Calculated properties

LC-ωPBE-D3(BJ)/SMD//B3LYP-D4 gives the aqueous cleavage of the Ge-S bond of Ge(OH)3-SGeH3 (a cluster model of sulfur-passivated germanium) by acid hydrolysis with H3O⁺ (3 added explicit waters, c(etchant) = 1 mol/L, along the associative path) (remark: this method missed its lab check; probably too high, as the hydronium must stay beside the bond) an effective activation Gibbs energy at 25 °C (maximum rise above the lowest preceding minimum, reactants included) of 105.4 kJ mol⁻¹ and a log10 of the reaction rate per bond in 1/s from the Eyring equation at 25 °C with 1 M etchant of -5.7.
r2SCAN-D4/SMD//B3LYP-D4 predicts that Ga–N bond cleavage in Ga(OH)2(H2O)-NHGa(OH)2(H2O) (a cluster model of GaN) by Cl⁻ in aqueous solution (with 3 extra explicit water molecules and 1 M etchant, via a direct route with no adduct, other than the lowest route identified) (remark: this method missed its lab check; the metal has fewer neighbors than in many solids, so may react far more easily than its film; the metal may hold too few waters; ωB97M-V's barriers on metals are below measured ones; forms with a further bridge, which can be much lower, were left out) has an effective activation Gibbs energy at 25 °C (maximum rise above the lowest preceding minimum, reactants included) of 51.9 kJ mol⁻¹.
r2SCAN-D4/SMD//B3LYP-D4 gives the H3O⁺-promoted hydrolysis of the Si–N bond of the Si3N4 model cluster Si(NH2)3-NHSi(NH2)3 in water (3 additional explicit H₂O, etchant at 1 mol L⁻¹, alternative pathway (associative) rather than the lowest found) (remark: this method missed its lab check; ωB97M-V's Si-N barriers are far below those from measured etch rates) an effective activation Gibbs energy at 25 °C (maximum rise above the lowest preceding minimum, reactants included) of 52.1 kJ mol⁻¹.
ωB97M-V/C-PCM//B3LYP-D4 gives F⁻-induced Si-O bond rupture with NH4⁺ present in the SiF3-OSiH3 cluster model of SiO2 in aqueous media (explicit solvation by 3 extra waters, 1 molar etchant in preassociated form, associative channel) (remark: this method missed its lab check) an effective activation Gibbs energy at 25 °C (maximum rise above the lowest preceding minimum, reactants included) of 39.0 kJ mol⁻¹ and a log10 of the reaction rate per bond in 1/s from the Eyring equation at 25 °C with the preassociated etchant complex at 1 M of 6.0.
PBE0-D3(BJ)/SMD//B3LYP-D4 gives aqueous-phase scission of the scandium–nitrogen bond in Sc(OH)2(H2O)-NHSc(OH)2(H2O) (a molecular model for ScN) by the HF2⁻ ion (3 extra explicit H2O, [etchant] = 1 M, incoming ligand coordinates to the metal first) (remark: this method missed its lab check; the metal has fewer neighbors than in many solids, so may react far more easily than its film; the metal may hold too few waters; ωB97M-V's barriers on metals are below measured ones; forms with a further bridge, which can be much lower, were left out) an effective activation Gibbs energy at 25 °C (maximum rise above the lowest preceding minimum, reactants included) of 44.2 kJ mol⁻¹ and a log10 of the reaction rate per bond in 1/s from the Eyring equation at 25 °C with 1 M etchant of 5.0.
ωB97M-V/SMD//B3LYP-D4 gives the aqueous cleavage of the Si-Si bond of Si(OH)3-SiH3 (a cluster model of silicon) by F⁻ with NH4⁺ (3 further explicit waters, etchant at 1 mol/L, its parts already together, associative path) (remark: this method missed its lab check) an effective activation Gibbs energy at 25 °C (maximum rise above the lowest preceding minimum, reactants included) of 51.7 kJ mol⁻¹ and a log10 of the reaction rate per bond in 1/s from the Eyring equation at 25 °C with the preassociated etchant complex at 1 M of 3.7.
PBE0-D3(BJ)/SMD//B3LYP-D4 gives aqueous-phase rupture of the Nb–N linkage in NbO(OH)2-NHNbO(OH)2, a molecular model of surface-oxidised niobium nitride, by water alone (hydrolysis in pure water, 3 additional explicit water molecules) (remark: this method missed its lab check; the metal has fewer neighbors than in many solids, so may react far more easily than its film; the metal may hold too few waters; ωB97M-V's barriers on metals are below measured ones; forms with a further bridge, which can be much lower, were left out) an effective activation Gibbs energy at 25 °C (maximum rise above the lowest preceding minimum, reactants included) of 27.0 kJ mol⁻¹ and a log10 of the Eyring rate constant per bond (s⁻¹) in pure water at 25 °C of 8.1.
ωB97M-V/C-PCM//B3LYP-D4 predicts that aqueous-phase scission of the silicon–oxygen bond in Si(OH)3-OSi(OH)3 (a molecular model for SiO2) by the HF2⁻ ion (4 added explicit waters, c(etchant) = 1 mol/L, along the associative path) (remark: this method missed its lab check) has an effective activation Gibbs energy at 25 °C (maximum rise above the lowest preceding minimum, reactants included) of 43.8 kJ mol⁻¹ and a log10 of the reaction rate per bond in 1/s from the Eyring equation at 25 °C with 1 M etchant of 5.1.
LC-ωPBE-D3(BJ)/SMD//B3LYP-D4 predicts that the reaction SiH2(OH)-Si(OH)3 + HF2⁻ (Si-Si cleavage, aqueous, Si cluster model) (3 added explicit waters, c(etchant) = 1 mol/L, along the associative path) (remark: this method missed its lab check; B3LYP-D4 and ωB97M-V disagree, so the saddle may be misplaced) has an effective activation Gibbs energy at 25 °C (maximum rise above the lowest preceding minimum, reactants included) of 109.4 kJ mol⁻¹ and a log10 of the reaction rate per bond in 1/s from the Eyring equation at 25 °C with 1 M etchant of -6.4.
PBE0-D3(BJ)/SMD//B3LYP-D4 predicts that the aqueous cleavage of the Si-O bond of Si(OH)3-OSi(OH)3 (a cluster model of SiO2) by water (helped by acetic acid) (3 added explicit waters, c(etchant) = 1 mol/L, along the associative path) (remark: this method missed its lab check) has an effective activation Gibbs energy at 25 °C (maximum rise above the lowest preceding minimum, reactants included) of 81.1 kJ mol⁻¹ and a log10 of the reaction rate per bond in 1/s from the Eyring equation at 25 °C with 1 M etchant of -1.4.
LC-ωPBE-D3(BJ)/SMD//B3LYP-D4 predicts that the aqueous cleavage of the Si-O bond of Si(OSiH3)2(CH3)-OSiH3 (a cluster model of a low-k organosilicate) by water (helped by F⁻) (with 3 extra explicit water molecules and 1 M etchant, via a direct route with no adduct, other than the lowest route identified) (remark: this method missed its lab check) has an effective activation Gibbs energy at 25 °C (maximum rise above the lowest preceding minimum, reactants included) of 116.0 kJ mol⁻¹.
PBE0-D3(BJ)/SMD//B3LYP-D4 gives aqueous-phase scission of the germanium–silicon bond in Ge(SiH3)F2-SiH3 (a molecular model for SiGe) by the HF2⁻ ion (3 added explicit waters, c(etchant) = 1 mol/L, along the associative path) (remark: this method missed its lab check; B3LYP-D4 and ωB97M-V disagree, so the saddle may be misplaced; ωB97M-V's barriers for Ge and SiGe are far above those from measured etch rates) an effective activation Gibbs energy at 25 °C (maximum rise above the lowest preceding minimum, reactants included) of 146.4 kJ mol⁻¹ and a log10 of the reaction rate per bond in 1/s from the Eyring equation at 25 °C with 1 M etchant of -12.9.